Within r2SCAN+rVV10, C<sub>6</sub>H<sub>9</sub>KO<sub>8</sub> (#4) is found to have an elastic constant C<sub>11</sub> of 55.6 GPa, an elastic constant C<sub>12</sub> of 21.5 GPa, an elastic constant C<sub>13</sub> of 26.5 GPa, an elastic constant C<sub>22</sub> of 45.6 GPa, an elastic constant C<sub>23</sub> of 32.6 GPa and an elastic constant C<sub>33</sub> of 37.6 GPa.